Calculations on the reaction N-H* + MoCl5 → N-MoCl4* + HCl on amorphous Si3N4 slab terminated by F (4.3 per nm²) and NH (4.3 per nm²) (1.16 nm² supercell) with r2SCAN+rVV10 (remark: this method missed its lab check on barriers; its edge-sharing tetrahedra may be unusually reactive; one patch of a glass that a learned potential made; the slab has a lower form) yield an activation energy from the adsorbed state of 0.93 eV and a transition-state energy relative to the separated reactants of -0.06 eV.
Calculations on the reaction HfCl4 → HfCl3* + Cl* at a full inhibitor layer of (dimethylamino)dimethyl(octyl)silane (bound by SiMe2(nOct)(NMe2) → SiC12H28N* + ½ H2; 1.3 per nm²) on Cu (111), bare (1.48 nm² supercell) with optB88-vdW//r2SCAN+rVV10 (remark: not checked against measurements; the inhibitors move aside, over an unknown barrier) yield an adsorbed-product state energy with respect to the isolated reactants of -0.54 eV.
Calculations on Al(C2H5)2(dmap) adsorbed on Al-terminated θ-CuAl2(001) (dmap: 1-dimethylamino-2-propoxide) with optB88-vdW//rev-vdW-DF2 (remark: the same calculation in rev-vdW-DF2 missed its lab check) yield an adsorption energy E_ads (negative = bound) of -1.93 eV and an E_f [Al(s)/CH4(g)/H2O(g)/NH3(g)/H2(g) references] of 3.53 eV.
Calculations on the reaction Ir(cod)* + O* → Ir* + cyclo[CH(O)CH2CH2CHCHCH2CH2CH]* on Ir(111) (cod: 1,5-cyclooctadiene) with RPBE//rev-vdW-DF2 (remark: this method puts whole depositions too far uphill) yield an energy of reaction with all species adsorbed separately of 2.51 eV.
With r²SCAN, we obtain for the CsCl-type IrAl(110) / N-terminated rock-salt TiN(111) (7 atomic planes) / CsCl-type IrAl(110) junction (films in order from the bottom, supercell of 6/10/6 surface cells, strained ≤ 1.3% to match, close-packed rows of each film at 19° then 19° to those of the film below) (remark: this method missed its lab check; an idealized interface) a work of adhesion between the TiN and the upper IrAl of 1.91 J m-2.
With transition-state theory on r2SCAN+rVV10, we obtain for the etch step F2(g) → F (on a further Si and a further Si) + F (on a further Si), with the surface's Si-Si parted (the first reaction of F2 near the C-Si back bond of (*Si)CF3; once the site has reacted with 2 F2; C in place of the reacting Si atom) on (2×1)-reconstructed Si(100) surface with each dimer atom capped by a single F (1.18 nm² surface cell) (remark: this method missed its lab check on barriers; another bond may react more easily; the saddle may be that of another motion) a log10 of the rate of passage through the TS in s⁻¹ per free site from the gas-phase reactant at 1 Torr and 25 °C of 4.3, a log10 of the rate of passage through the TS in s⁻¹ per free site from the gas-phase reactant at 1 Torr and 250 °C of 3.8, a log10 of the rate of passage through the TS in s⁻¹ per free site from the gas-phase reactant at 1 Torr and 600 °C of 3.7, a log10 of the rate constant in s⁻¹ for reaction from the adsorbed state at 25 °C of 11.1 and a log10 of the rate constant in s⁻¹ for reaction from the adsorbed state at 250 °C of 11.5.
Calculations on a titanium substitutional on silicon (Ti_{Si}) in orthorhombic Si2N2O (Cmc21, No. 36) (charge -1, spin 1/2, about C1 symmetry, nucleus: Si with 1 O at 1.64 Å and 3 N at 1.67 to 1.75 Å, 2.99 Å from the atom with the most spin) with HSE yield a net unpaired spin inside the atomic Voronoi polyhedron of 0.005 electrons, a l = 0 projected spin population in the atom's PAW sphere of 0.002 electrons and a p contribution to the site's PAW-sphere spin magnetisation of 0.002 electrons.
Calculations on heavily Bi-doped Si3Ge (P-4m2) with 6.25% substitution on the Ge sublattice (7.5×10²⁰ cm⁻³) (chemically ordered alloy, periodic neutral impurities, r2SCAN lattice of the undoped host, spin-orbit coupling neglected) with HSE06 on r2SCAN geometries (remark: not checked against measurements) yield an EF relative to the CB edge (undoped host, rigid bands, equal number of added electrons) of 0.404 eV and a density of states at the Fermi energy for a rigid-band model of the pristine host with equal electron density of 4.1e+21 per eV per cm³.
With HISS, we obtain for an O DB back-bonded to one Si near SiO2/Si(110), structure model 2 (3.6 Å into the amorphous SiO2 from interface 2, EF at the VBM of Si, vs. H2 molecules) (remark: one site in one model; not checked against measurements) a formation energy in charge state -1, referenced to the H-passivated site of 3.23 eV.
Calculations on thiophene adsorbed on hydroxylated anatase TiO2(001), with 4.7 terminal OH per nm² (coverage 0.78 per nm², intact) with r2SCAN+rVV10 (remark: the real surface's reconstruction is left out) yield a Q_Bader(adsorbate), net of 0.05 e and a vacuum level shift ΔE_vac due to adsorption of -0.15 eV.
Calculations on an O atom (bonded to 3 In and 1 Zn; 2.93 Å from the defect) at interstitial H (charge -1; as a hydroxyl; nearest metals Zn at 2.4 Å, In at 2.5 Å, In at 2.6 Å, In at 2.9 Å and In at 3.1 Å) in amorphous 5:1:3 indium-gallium-zinc oxide with LAK on r2SCAN geometries (remark: such values missed their lab check; a learned potential made the glass; it may ionize in a larger cell; metals trap two of the electrons, and in HSE06 such forms are almost never as stable as charge +1; includes a lasting rearrangement of the glass; the sign means little, as η is near 1) yield an electric quadrupole coupling constant C_Q of the O-17 nucleus of 1.00 MHz.
Calculations on the reaction Ni(acac)2(g) + AlI3(g) + 5/2 H2(g) → NiAl(s) + 2 CH3CCC(CH3)O(g) + 2 H2O(g) + 3 HI(g) (acac: acetylacetonate) with RPBE//rev-vdW-DF2 (remark: this method missed its lab check, putting depositions too far uphill) yield a reaction energy without zero-point or thermal corrections of 4.32 eV, a free energy change of the reaction at 200 °C, 1 bar of each gas of 1.74 eV, a free energy change of the reaction at 300 °C, 1 bar of each gas of 1.22 eV and a free energy change of the reaction at 400 °C, 1 bar of each gas of 0.71 eV.
Calculations on gaseous Ca(O2CH)2 (name: bis(formato)calcium) with binary-encounter-Bethe (BEB) theory on Hartree-Fock orbitals with an ωB97M-V threshold (remark: not checked against measurements) yield a peak total electron-impact ionisation cross-section of 11.2 Å² and an electron energy at which the ionization cross section peaks of 92 eV.
Calculations on an In atom (bonded to 6 O at 2.12 to 2.31 Å) in amorphous 4:1:1 indium-gallium-zinc oxide (undefected host, quenched structure no. 2) with r²SCAN (remark: such values missed their lab check, which had only other elements; a learned potential made the glass) yield a ¹¹⁵In nuclear quadrupole coupling constant (C_Q) of -186 MHz and a ηQ of 0.73.
Calculations on the reaction Ni(iPr-amd)2* → Ni(iPr-amd)* + iPr-amd* on Si-terminated NiSi2(111) (iPr-amd: N,N'-diisopropylacetamidinate) with rev-vdW-DF2 (remark: this method puts whole depositions too far uphill) yield an energy of reaction with all species adsorbed separately of -1.87 eV.
With DD-RSH-CAM, we obtain for a lead substitutional on hafnium (Pb_{Hf}) in monoclinic HfO2 (P21/c, No. 14) (remark: this charge state isn't settled) a r_min(Pb–O), charge state q = +2 of 2.07 Å, an off-center distance of the Pb dopant, charge state +2 of 0.21 Å, a r_min(Pb–O), charge state q = 0 of 2.08 Å, an off-center distance of the Pb dopant, charge state 0 of 0.04 Å, a r_min(Pb–O), charge state q = -2 of 2.22 Å and an off-center distance of the Pb dopant, charge state -2 of 0.12 Å.
Calculations on the gas-phase electron-impact dissociative ionization e + MoOClBr → MoOCl⁺ + Br + 2e with B2GP-PLYP-D3(BJ)//ωB97X-D3(BJ) (remark: not checked against measurements) yield a thermodynamic threshold energy at 0 K of 12.09 eV.
Calculations on loss of one H atom from adsorbed CH2NH2 to the surface, forming CH2NH* and H*, on Si-terminated MoSi2(112) in the tetragonal phase with rev-vdW-DF2 (remark: the surface itself rearranges) yield a length of the breaking N-H bond in the transition state of 1.48 Å, a ν_imag of the transition state (magnitude, slab frozen) of 1237 cm⁻¹, a net QTAIM charge on the adsorbate in the transition state of -1.19 e and a ZPE difference between transition state and initial state of -0.21 eV.
With optB88-vdW//rev-vdW-DF2, we obtain for the reaction CHCHC(CCH)CHC* → CHCC(CH)CHC* + CH* on Ru(10-15) (remark: not checked against measurements) an energy of reaction with all species adsorbed separately of 0.09 eV.
With r²SCAN, we obtain for molybdenum at a substitutional site (Mo_{Nb}) in cubic Nb (Im-3m, No. 229) an Ω_rel (supercell size: 216 sites) of -2.9 Å3, a separation between the defect atom and its nearest Nb neighbour of 2.81 Å and a Q_Bader(Mo), defect atom of -0.75 e.
With B3LYP-D4/C-PCM with no outer waters, we obtain for the aqueous [Cu(NH3)3(OH)]⁺ ion (square planar, doublet) an internuclear distance between the most positively charged H and the O bonded to it of 0.968 Å, a zero-point energy of 334.9 kJ mol⁻¹ and a copper coordination number (CN) of 4.
With PBE0-D3(BJ), we obtain for gaseous La(OSiMe3)3 a permanent electric dipole moment of 4.22 D, a HOMO level of -7.46 eV, a calculated ΔE_HOMO-LUMO of 6.04 eV, a ZPE of 901.8 kJ mol⁻¹, a standard molar entropy S°_m(298 K) of 785 J/(mol K) and a harmonic frequency of the mode with the highest IR intensity of 916 cm⁻¹.
With transition-state theory on ωB97M-V//PBE0-D3(BJ), we obtain for the gas-phase reaction In(Me-amd) + H2O → In(OH) + HMe-amd (Me-amd: N,N'-dimethylacetamidinato) (remark: not checked against measurements; the saddle lies below the separated products; the reactants first form a complex; the barrier from the reactants' complex may be much higher) a common logarithm of the pseudo-unimolecular rate constant in s⁻¹ at 200 °C with the co-reactant at 100 Pa of 4.1, a common logarithm of the pseudo-unimolecular rate constant in s⁻¹ at 300 °C with the co-reactant at 100 Pa of 3.8 and a common logarithm of the pseudo-unimolecular rate constant in s⁻¹ at 400 °C with the co-reactant at 100 Pa of 3.5.
Calculations on the formation of Zn(C2H4)(C2H5) and H2O from Zn(C2H5)2 and OH via gas-phase abstraction with ωB97M-V//ωB97X-D3(BJ) yield an Eckart tunneling correction factor for the highest transition state at 100 °C of 1, an Eckart tunneling correction factor for the highest transition state at 200 °C of 1, an Eckart tunneling correction factor for the highest transition state at 300 °C of 1 and an Eckart tunneling correction factor for the highest transition state at 400 °C of 1.
With r²SCAN, we obtain for the chlorine–nitrogen complex (Cl_{O}–N_{O}) in corundum (Al2O3) (charge state +2) (remark: such values missed their lab check, which had only other elements) a ΔEB(Al 2p) w.r.t. perfect bulk (initial-state approx., 1 atom, 3.7 Å from defect center) of 1.02 eV.
Calculations on the intrinsic SF on (111) in cubic BN (F-43m, No. 216) with PBEsol on r2SCAN geometries yield a planar fault energy of 178 mJ/m².
Calculations on tetragonal (P42/nmc) Hf0.5Zr0.5O2 with Mg on 9.38% of the cation sites and compensating vacancies on 4.69% of the O sites (stress-free, one quasi-random Zr15Hf14Mg3O61 cell) with HSE (remark: not checked against measurements) yield a calculated bandgap energy (counting any defect levels) of 5.56 eV.
With r2SCAN with HSE06 band edges, we obtain for an arsenic substitutional on nitrogen (As_{N}) in monoclinic GaAl7N8 (Cm, No. 8) (ordered alloy, Wyckoff position 2a, neighbors: 3 Al + 1 Ga, mean distance 1.91 Å, optimal growth conditions for incorporation on this site, element-referenced chemical potentials As: -0.9 eV, N: -1.3 eV) (remark: not checked against measurements) an E_form at the VBM (q = +2) of 3.15 eV, an E_form at the VBM (q = 0) of 5.03 eV, an E_form at the VBM (q = -1) of 10.52 eV, an E_form at the VBM (q = -2) of 16.48 eV and a formation energy ΔEf with the Fermi level at the center of the bandgap of 5.03 eV.
With r2SCAN-D4//PBE0-D3(BJ), we obtain for the gas-phase reaction Bi(SMe)3 → Bi(SMe)2 + SMe (remark: not checked against measurements) a DH_298 (bond dissociation enthalpy) of 204.2 kJ mol⁻¹.
Calculations on nitrogen vacancy (V_N) in the vicinity of the Al2O3/GaN(0001) interface (0.9 Å inside GaN from its N-polar (000-1) interface with Al2O3 (interface 2), bonded to 1 Al and 3 Ga) with HISS (remark: one site in one model; a metastable level in HSE06; not converged with the cell's size; the same calculation in HSE06 missed its lab check) yield an E(+3/+2) − EV, with EV of GaN of 1.19 eV.
Calculations on thermal ALD of TiSi on Si-terminated TiSi(210) (axes b < c < a) from TiCl4, then Si3H8 (doses: 10 Pa for 2 s then 100 Pa for 10 s, with 5 s purges) with a mean-field microkinetic model on rev-vdW-DF2 (worse than guessing on published processes) (remark: this model missed its lab check; some by-products' volatility is assumed; no growth of TiSi; that may be false, as this functional puts deposition too far uphill) yield a net Si atom uptake per ALD cycle at 400 °C of 0.15 atoms/nm² and a net Ti atom uptake per ALD cycle at 400 °C of 0.077 atoms/nm².
Calculations on an isolated pair of neutral K and Sc atoms (lowest electronic state found, the interaction energy over the bare nuclei's repulsion) with scalar-relativistic r2SCAN (remark: not checked against measurements) yield a V(r)/[Z₁Z₂e²/(4πε₀r)] at a separation of 0.2 Å of 0.270, a V(r)/[Z₁Z₂e²/(4πε₀r)] at a separation of 0.25 Å of 0.217, a V(r)/[Z₁Z₂e²/(4πε₀r)] at a separation of 0.3 Å of 0.172, a V(r)/[Z₁Z₂e²/(4πε₀r)] at a separation of 0.35 Å of 0.137, a V(r)/[Z₁Z₂e²/(4πε₀r)] at a separation of 0.4 Å of 0.112 and a V(r)/[Z₁Z₂e²/(4πε₀r)] at a separation of 0.45 Å of 0.0916.